Calculated properties

crystal & symmetry & case & functional & result \\
\hline
tetragonal CdMgTe$_{2}$ & I-42d & at 300 K & r²SCAN+rVV10 & cubic forces at classical thermal displacements percent of harmonic 24; four phonon percent of heat carrying phonons scattering 22; tunnelling percent of conductivity 2 \\
Mg2FeAsO6 & R3 & at 600 K & r²SCAN+U & cubic forces at classical thermal displacements percent of harmonic 19; four phonon percent of heat carrying phonons scattering 7; tunnelling percent of conductivity 12 \\
orthorhombic La$_{2}$O$_{4}$Zn & Pnma & at 600 K & r2SCAN meta-GGA & cubic forces at classical thermal displacements percent of harmonic 25; four phonon percent of heat carrying phonons scattering 13; tunnelling percent of conductivity 25 \\
orthorhombic As$_{2}$Cs$_{2}$Pd & Cmcm & at 300 K & r²SCAN+rVV10 & cubic forces at classical thermal displacements percent of harmonic 23; four phonon percent of heat carrying phonons scattering 16; tunnelling percent of conductivity 11 \\
spinel CdLu$_{2}$S$_{4}$ & - & at 600 K & r2SCAN meta-GGA & cubic forces at classical thermal displacements percent of harmonic 28; four phonon percent of heat carrying phonons scattering 17; tunnelling percent of conductivity 6 \\
Ba2EuNbO6 & C2/c & at 300 K & r2SCAN meta-GGA & cubic forces at classical thermal displacements percent of harmonic 16; four phonon percent of heat carrying phonons scattering 19; tunnelling percent of conductivity 35 \\
monoclinic Ga$_{7}$N$_{8}$Sc & Cm & at 600 K & r2SCAN meta-GGA & cubic forces at classical thermal displacements percent of harmonic 20; four phonon percent of heat carrying phonons scattering 9 \\
orthorhombic Al$_{2}$Ca$_{5}$Sb$_{6}$ & Pbam & at 600 K & r²SCAN+rVV10 & cubic forces at classical thermal displacements percent of harmonic 28; four phonon percent of heat carrying phonons scattering 13; tunnelling percent of conductivity 19 \\
monoclinic AuMnO$_{3}$ & P2$_{1}$/m & at 600 K & r²SCAN+U & cubic forces at classical thermal displacements percent of harmonic 20; four phonon percent of heat carrying phonons scattering 10; tunnelling percent of conductivity 3 \\
rhombohedral F$_{6}$LiRu & R-3 & at 300 K & r2SCAN meta-GGA & cubic forces at classical thermal displacements percent of harmonic 18; four phonon percent of heat carrying phonons scattering 21; tunnelling percent of conductivity 17 \\
Ba4Mn2O7 & Cmce & at 600 K & r²SCAN+U & cubic forces at classical thermal displacements percent of harmonic 23; four phonon percent of heat carrying phonons scattering 8; tunnelling percent of conductivity 18 \\
Pt3CrO8 & P63mc & at 600 K & r2SCAN meta-GGA & cubic forces at classical thermal displacements percent of harmonic 17; four phonon percent of heat carrying phonons scattering 4; tunnelling percent of conductivity 3 \\
triclinic O$_{14}$P$_{4}$SrV$_{2}$ & P-1 & at 300 K & r²SCAN+U & cubic forces at classical thermal displacements percent of harmonic 13; four phonon percent of heat carrying phonons scattering 15; tunnelling percent of conductivity 15 \\
Cu2HgO4 & I41/a & at 300 K & r2SCAN meta-GGA & cubic forces at classical thermal displacements percent of harmonic 15; four phonon percent of heat carrying phonons scattering 8; tunnelling percent of conductivity 6 \\
monoclinic KGdW$_{2}$O$_{8}$ (potassium gadolinium tungstate) & C2/c & at 300 K & r2SCAN meta-GGA & cubic forces at classical thermal displacements percent of harmonic 15; four phonon percent of heat carrying phonons scattering 8; tunnelling percent of conductivity 26 \\
monoclinic CdS$_{2}$Zn & Cm & at 300 K & r2SCAN meta-GGA & cubic forces at classical thermal displacements percent of harmonic 22; four phonon percent of heat carrying phonons scattering 21; tunnelling percent of conductivity 1 \\